First-principles data

t-phase HfO₂ (P42/nmc) with 12.5% Er (cation-site basis) and 3.12% compensating O vacancies (O-site basis), stress-free, one quasi-random Hf28Er4O62 cell
functional: PBEsol
remark: the same calculation in r2SCAN+rVV10 missed its lab check; the tetragonal cell is distorted, and is tetragonal only on average
energy referenced to the polar Pca21 structure: -6.3 meV per formula unit

amorphous Ga-Zn oxide (Ga:Zn = 1:5), O atom (neighbours Ga at 1.82 Å (which has 4 O), Ga at 1.92 Å (4 O), Zn at 2.08 Å (4 O), Zn at 2.30 Å (3 O); 2.85 Å from the defect) at interstitial H (charge -1; as H on metal; nearest metals Zn at 1.6 Å, Zn at 2.7 Å, Zn at 2.8 Å, Zn at 3.0 Å and Zn at 3.2 Å)
functional: HSE06 ΔSCF on r2SCAN geometries
remark: not checked against measurements; a learned potential made the glass; usually not the lowest form at this charge; includes a lasting rearrangement of the glass; without the cell's charged background, about 0.2 eV higher per unit of positive charge
O 1s XPS binding energy shift vs. the mean over O atoms in the defect-free film: 0.79 eV

gaseous Mo(EtCp)(CO)(NO)⁺, doublet, cation of: carbonyl(ethylcyclopentadienyl)(nitrosyl)molybdenum
functional: ωB97X-D3(BJ)
shortest centre–ligand Mo–C bond distance: 2.106 Å
longest Mo–C distance from the central atom to a ligand: 2.321 Å
internuclear separation R(Mo–N): 1.799 Å
C-Mo-EtCp angle: 124 degrees
C-Mo-N bond angle: 92 °
EtCp-Mo-N angle: 124 degrees

surface reaction CH₃N(CH₃)CH₂C(CH₃)O* → CH₃N(CH₃)CHC(CH₃)O* + H* on the Ni-terminated δ-Ni₂Si(100) surface (axes b < a < c)
functional: r2SCAN+rVV10//rev-vdW-DF2
remark: not checked against measurements
ΔE of reaction with adsorbates at infinite separation: -0.03 eV